First-principles data

At the DFT-PBE level, Ni$_5$Co$_3$B$_4$ (space group No. 38) shows a maximum first-shell B–neighbour separation r$_{max}$ of 2.265 Å.
According to DFT-PBEsol, FeCoB (space group No. 46) (+0.8% isotropic strain within the (001) plane) has a maximum first-shell B–neighbour separation r$_{max}$ of 2.148 Å and an out-of-plane strain ε$_⊥$ for the (001) orientation of -0.660 %.
At the DFT-r2SCAN level, Re$_3$B (space group No. 63) (-1% isotropic strain within the (001) plane) shows a maximum first-shell B–neighbour separation r$_{max}$ of 2.228 Å and an out-of-plane strain ε$_⊥$ for the (001) orientation of 1.099 %.
At the DFT-PBE level, CoMnB$_2$ (space group No. 31) shows a maximum first-shell B–neighbour separation r$_{max}$ of 1.820 Å.
At the DFT-PBE level, B27 FeB (+1.2% isotropic strain within the (001) plane) shows a maximum first-shell B–neighbour separation r$_{max}$ of 1.802 Å and an out-of-plane strain ε$_⊥$ for the (001) orientation of -0.885 %.
At the DFT-PBE level, Sc4InB2N7 (space group Cm) (+0.5% biaxial strain in the (001) plane) shows a maximum first-shell B–neighbour separation r$_{max}$ of 1.420 Å and an out-of-plane strain ε$_⊥$ for the (001) orientation of -0.439 %.
At the DFT-PBE level, Co$_2$MoB$_4$ (space group No. 71) shows a maximum first-shell B–neighbour separation r$_{max}$ of 2.061 Å.
At the DFT-PBE level, ScBN$_2$ (space group No. 8) (+1% isotropic strain within the (001) plane) shows a maximum first-shell B–neighbour separation r$_{max}$ of 1.693 Å and an out-of-plane strain ε$_⊥$ for the (001) orientation of -0.810 %.
According to DFT-PBEsol, NiFeB$_2$ (space group No. 74) has a maximum first-shell B–neighbour separation r$_{max}$ of 2.155 Å.
According to DFT-PBEsol, CrMoB$_8$ (space group No. 12) (-1.6% strain applied along the [010] axis) has a maximum first-shell B–neighbour separation r$_{max}$ of 2.261 Å and a mean ε$_{trans}$ of 0.248 %.
At the PBE+D3(BJ) level, AlB$_5$P$_6$ (space group No. 38) shows a maximum first-shell B–neighbour separation r$_{max}$ of 1.940 Å.
At the DFT-r2SCAN level, W$_2$ThLaB$_8$ (space group No. 38) (-0.75% isotropic strain within the (001) plane) shows a maximum first-shell B–neighbour separation r$_{max}$ of 1.944 Å and an out-of-plane strain ε$_⊥$ for the (001) orientation of 0.365 %.
According to DFT-PBEsol, FeB-type MnB (space group Pnma) has a maximum first-shell B–neighbour separation r$_{max}$ of 1.798 Å.
At the PBE+D3(BJ) level, AlB$_3$N$_4$ (space group No. 44) shows a maximum first-shell B–neighbour separation r$_{max}$ of 1.571 Å.
At the DFT-PBEsol level, Sc$_3$BN$_4$ (space group No. 6) (pressurized to 6 GPa) shows a maximum first-shell B–neighbour separation r$_{max}$ of 1.521 Å and a relative volume change of -4.468 %.
At the rev-vdW-DF2 level, SbBN$_2$ (space group No. 59) (pressurized to 3 GPa) shows a maximum first-shell B–neighbour separation r$_{max}$ of 1.519 Å and a relative volume change of -3.660 %.